compound & space group & functional & result \\
\hline
InS & C2/m & r²SCAN+D3(BJ) & G$_{Hill}$ 16.97 GPa; Hill-averaged Young's modulus 43.09 GPa \\
LaIrGe & P2$_1$3 & PET-MAD-S 1.6 (machine-learned potential) & G$_{Hill}$ 17.11 GPa; Hill-averaged Young's modulus 48.38 GPa; elastic stiffness c11 111.8 GPa; elastic stiffness c12 84.10 GPa; elastic stiffness c44 19.73 GPa; ν (Hill average) 0.414 \\
Ta$_5$Rh$_4$Pd & P4/mmm & PET-OMat-S (machine-learned potential) & G$_{Hill}$ 66.46 GPa; Hill-averaged Young's modulus 181.0 GPa; elastic stiffness c11 347.2 GPa; elastic stiffness c12 123.5 GPa; elastic stiffness c13 176.3 GPa; elastic stiffness c33 325.0 GPa \\
V4ZnGeC2 & P-6m2 & PET-OMAD-S (machine-learned potential) & G$_{Hill}$ 95.55 GPa; Hill-averaged Young's modulus 240.5 GPa; elastic stiffness c11 286.8 GPa; elastic stiffness c12 102.6 GPa; elastic stiffness c13 116.4 GPa; elastic stiffness c33 251.5 GPa \\
Mn$_5$Ni & P$\bar{6}$2m & MEAM (force field) & G$_{Hill}$ 44.91 GPa; Hill-averaged Young's modulus 121.8 GPa; elastic stiffness c11 206.3 GPa; elastic stiffness c12 114.7 GPa; elastic stiffness c13 101.4 GPa; elastic stiffness c33 219.6 GPa \\
Ag$_3$I$_2$ClBr$_6$ & C2/m & DFT-PBEsol & G$_{Hill}$ 4.65 GPa; Hill-averaged Young's modulus 13.02 GPa; highest zone-center phonon frequency of the computed cell 170.0 cm-1; ΔE$_{mix}$ vs. C2/m AgIBr$_2$ and C2/m AgClBr$_2$ 4.874 meV per atom; ν (Hill average) 0.401; speed of sound (longitudinal, polycrystalline) 2.325 km s⁻¹ \\
CuAgMnSiS4 & I-4 & DFT-HSE06 & G$_{Hill}$ 23.86 GPa; Hill-averaged Young's modulus 64.08 GPa; largest local magnetic moment (spin contribution) 4.508 μ_B; ΔE$_{mix}$ vs. I$\bar{4}$2m Cu$_2$MnSiS$_4$ and I$\bar{4}$2m Ag$_2$MnSiS$_4$ 6.858 meV per atom; ν (Hill average) 0.343; speed of sound (longitudinal, polycrystalline) 5.043 km s⁻¹ \\
V$_2$FeGa & Ama2 & PET-OMat-S (machine-learned potential) & G$_{Hill}$ 81.56 GPa; Hill-averaged Young's modulus 210.8 GPa; ν (Hill average) 0.292; speed of sound (longitudinal, polycrystalline) 6.113 km s⁻¹; transverse acoustic velocity v$_T$ in polycrystalline form 3.311 km s⁻¹; Debye temperature from elastic constants 471.6 K \\
Mg$_2$Pd$_2$Ag$_9$Au$_3$ & Amm2 & PET-OMat-S (machine-learned potential) & G$_{Hill}$ 28.42 GPa; Hill-averaged Young's modulus 77.78 GPa; highest zone-center phonon frequency of the computed cell 232.8 cm-1; ΔE$_{mix}$ vs. I4/mmm MgPdAu$_6$ and I4/mmm MgPdAg$_6$ -6.790 meV per atom; ν (Hill average) 0.368; speed of sound (longitudinal, polycrystalline) 3.546 km s⁻¹ \\
Rb$_4$Cd$_2$PbSn & Amm2 & DFT-r2SCAN & G$_{Hill}$ 6.88 GPa; Hill-averaged Young's modulus 17.61 GPa; highest zone-center phonon frequency of the computed cell 177.3 cm-1; ν (Hill average) 0.280; speed of sound (longitudinal, polycrystalline) 2.266 km s⁻¹; transverse acoustic velocity v$_T$ in polycrystalline form 1.253 km s⁻¹ \\
RuPtNiAl$_3$ & P4mm & PET-OMat-S (machine-learned potential) & G$_{Hill}$ 85.53 GPa; Hill-averaged Young's modulus 221.2 GPa; elastic stiffness c11 251.4 GPa; elastic stiffness c12 151.2 GPa; elastic stiffness c13 121.3 GPa; elastic stiffness c33 316.1 GPa \\
Pt$_2$Pd$_2$Sn & C2/m & PET-OMat-S (machine-learned potential) & G$_{Hill}$ 29.77 GPa; Hill-averaged Young's modulus 84.54 GPa; ν (Hill average) 0.420; speed of sound (longitudinal, polycrystalline) 3.831 km s⁻¹; transverse acoustic velocity v$_T$ in polycrystalline form 1.425 km s⁻¹; Debye temperature from elastic constants 189.7 K \\
MgCu$_2$SiTe$_2$S$_2$ & Pmn2$_1$ & MACE-MPA-0 (machine-learned potential) & G$_{Hill}$ 19.37 GPa; Hill-averaged Young's modulus 51.84 GPa; highest zone-center phonon frequency of the computed cell 400.1 cm-1; ΔE$_{mix}$ vs. Pmn21 MgCu$_2$SiS$_4$ and Pmn21 MgCu$_2$SiTe$_4$ 40.58 meV per atom; ν (Hill average) 0.339; speed of sound (longitudinal, polycrystalline) 4.248 km s⁻¹ \\
MnCo$_3$Ga$_2$ & Cmmm & SevenNet-0 (machine-learned potential) & G$_{Hill}$ 58.86 GPa; Hill-averaged Young's modulus 159.7 GPa; ν (Hill average) 0.357; speed of sound (longitudinal, polycrystalline) 5.509 km s⁻¹; transverse acoustic velocity v$_T$ in polycrystalline form 2.598 km s⁻¹; Debye temperature from elastic constants 382.6 K \\
CaCuPd$_3$Zn$_2$ & Fmm2 & PET-OMAD-S (machine-learned potential) & G$_{Hill}$ 33.57 GPa; Hill-averaged Young's modulus 91.81 GPa; highest zone-center phonon frequency of the computed cell 243.2 cm-1; ΔE$_{mix}$ vs. I4/mmm CaCu$_4$Zn$_2$ and I4/mmm CaPd$_4$Zn$_2$ -34.91 meV per atom; ν (Hill average) 0.367; speed of sound (longitudinal, polycrystalline) 4.353 km s⁻¹ \\
VMoIr$_6$ & P$\bar{6}$m2 & MACE-MPA-0 (machine-learned potential) & G$_{Hill}$ 202.8 GPa; Hill-averaged Young's modulus 514.1 GPa; elastic stiffness c11 698.2 GPa; elastic stiffness c12 228.5 GPa; elastic stiffness c13 218.6 GPa; elastic stiffness c33 598.4 GPa \\
Ga$_5$NP$_4$ & I$\bar{4}$ & GFN1-xTB (tight binding) & G$_{Hill}$ 40.44 GPa; Hill-averaged Young's modulus 102.0 GPa; elastic stiffness c11 117.7 GPa; elastic stiffness c12 43.88 GPa; elastic stiffness c13 52.53 GPa; elastic stiffness c33 108.4 GPa \\
AgBi$_2$F$_8$ & C2/m & SevenNet-0 (machine-learned potential) & G$_{Hill}$ 16.22 GPa; Hill-averaged Young's modulus 41.95 GPa; ν (Hill average) 0.293; speed of sound (longitudinal, polycrystalline) 2.813 km s⁻¹; transverse acoustic velocity v$_T$ in polycrystalline form 1.522 km s⁻¹; Debye temperature from elastic constants 206.8 K \\
Hf2ZrO & C2 & MACE-MPA-0 (machine-learned potential) & G$_{Hill}$ 67.94 GPa; Hill-averaged Young's modulus 179.8 GPa; highest zone-center phonon frequency of the computed cell 389.6 cm-1; ΔE$_{mix}$ vs. P6322 Zr$_3$O and P6322 Hf$_3$O 2.818 meV per atom; ν (Hill average) 0.323; speed of sound (longitudinal, polycrystalline) 4.864 km s⁻¹ \\
SrVAlS$_4$ & P4/nbm & DFT-PBEsol & G$_{Hill}$ 16.24 GPa; Hill-averaged Young's modulus 42.57 GPa; elastic stiffness c11 61.42 GPa; elastic stiffness c12 19.68 GPa; elastic stiffness c13 19.72 GPa; elastic stiffness c33 104.2 GPa \\
Ca$_2$RhF$_8$ & C2/m & SevenNet-l3i5 (machine-learned potential) & G$_{Hill}$ 21.74 GPa; Hill-averaged Young's modulus 58.26 GPa; ν (Hill average) 0.340; speed of sound (longitudinal, polycrystalline) 5.009 km s⁻¹; transverse acoustic velocity v$_T$ in polycrystalline form 2.468 km s⁻¹; Debye temperature from elastic constants 340.9 K \\
Co$_2$Ni$_3$Pd$_3$ & P2/m & MACE-MPA-0 (machine-learned potential) & G$_{Hill}$ 79.06 GPa; Hill-averaged Young's modulus 207.0 GPa; highest zone-center phonon frequency of the computed cell 254.3 cm-1; ΔE$_{mix}$ vs. R$\bar{3}$m CoNi$_3$ and R$\bar{3}$m CoPd$_3$ 33.40 meV per atom; ν (Hill average) 0.309; speed of sound (longitudinal, polycrystalline) 5.358 km s⁻¹ \\
V$_{12}$Ir$_3$Rh & Fm$\bar{3}$ & MACE-MPA-0 (machine-learned potential) & G$_{Hill}$ 97.96 GPa; Hill-averaged Young's modulus 255.1 GPa; highest zone-center phonon frequency of the computed cell 211.1 cm-1; ΔE$_{mix}$ vs. Pm$\bar{3}$n V$_3$Ir and Pm$\bar{3}$n V$_3$Rh -0.669 meV per atom; ν (Hill average) 0.302; speed of sound (longitudinal, polycrystalline) 5.882 km s⁻¹ \\
Zn3Cd5S8 & Cm & MACE-MPA-0 (machine-learned potential) & G$_{Hill}$ 20.39 GPa; Hill-averaged Young's modulus 54.57 GPa; highest zone-center phonon frequency of the computed cell 300.8 cm-1; ΔE$_{mix}$ vs. P63mc ZnS and P63mc CdS 14.98 meV per atom; ν (Hill average) 0.338; speed of sound (longitudinal, polycrystalline) 4.342 km s⁻¹ \\
RbKScSbTe$_4$ & P2/m & PET-OMAD-S+D3(BJ) (machine-learned potential) & G$_{Hill}$ 20.65 GPa; Hill-averaged Young's modulus 51.67 GPa; highest zone-center phonon frequency of the computed cell 213.0 cm-1; ΔE$_{mix}$ vs. P2/m K$_2$ScSbTe$_4$ and P2/m Rb$_2$ScSbTe$_4$ 7.062 meV per atom; ν (Hill average) 0.251; speed of sound (longitudinal, polycrystalline) 3.462 km s⁻¹ \\
Cd$_2$Hg$_3$S$_2$Se$_3$ & Cm & PET-MAD-S 1.6 (machine-learned potential) & G$_{Hill}$ 13.78 GPa; Hill-averaged Young's modulus 37.86 GPa; highest zone-center phonon frequency of the computed cell 267.4 cm-1; ΔE$_{mix}$ vs. Cm Cd$_5$S$_2$Se$_3$ and Cm Hg$_5$S$_2$Se$_3$ 2.416 meV per atom; ν (Hill average) 0.374; speed of sound (longitudinal, polycrystalline) 3.195 km s⁻¹ \\
Ni$_3$Ge$_2$ & R$\bar{3}$m & SevenNet-l3i5 (machine-learned potential) & G$_{Hill}$ 52.30 GPa; Hill-averaged Young's modulus 139.7 GPa; elastic stiffness c11 216.7 GPa; elastic stiffness c12 120.5 GPa; elastic stiffness c13 92.78 GPa; elastic stiffness c33 226.5 GPa \\
Cs$_2$MgSnS$_4$ & I$\bar{4}$2m & DFT-PBEsol & G$_{Hill}$ 12.57 GPa; Hill-averaged Young's modulus 32.09 GPa; elastic stiffness c11 43.02 GPa; elastic stiffness c12 9.22 GPa; elastic stiffness c13 7.21 GPa; elastic stiffness c33 92.98 GPa \\
Ag2TlAlS4 & I-4 & DFT-PBEsol & G$_{Hill}$ 17.10 GPa; Hill-averaged Young's modulus 47.14 GPa; elastic stiffness c11 80.08 GPa; elastic stiffness c12 58.74 GPa; elastic stiffness c13 57.44 GPa; elastic stiffness c33 75.19 GPa \\
BiSbAsP & P1 & MACE-MPA-0 (machine-learned potential) & G$_{Hill}$ 14.58 GPa; Hill-averaged Young's modulus 38.48 GPa; highest zone-center phonon frequency of the computed cell 226.2 cm-1; ΔE$_{mix}$ vs. Pm BiSbAs$_2$ and Pm BiSbP$_2$ 3.482 meV per atom; ν (Hill average) 0.319; speed of sound (longitudinal, polycrystalline) 2.864 km s⁻¹ \\
Mg$_2$Zn$_3$SSe$_4$ & P1 & PET-MAD-S 1.6 (machine-learned potential) & G$_{Hill}$ 24.67 GPa; Hill-averaged Young's modulus 64.70 GPa; highest zone-center phonon frequency of the computed cell 333.7 cm-1; ΔE$_{mix}$ vs. I$\bar{4}$ Zn$_5$SSe$_4$ and I$\bar{4}$ Mg$_5$SSe$_4$ 15.84 meV per atom; ν (Hill average) 0.312; speed of sound (longitudinal, polycrystalline) 4.629 km s⁻¹ \\
W$_7$Ni$_6$ & R$\bar{3}$m & PET-OMat-S (machine-learned potential) & G$_{Hill}$ 92.43 GPa; Hill-averaged Young's modulus 247.5 GPa; elastic stiffness c11 396.3 GPa; elastic stiffness c12 216.4 GPa; elastic stiffness c13 175.9 GPa; elastic stiffness c33 379.5 GPa \\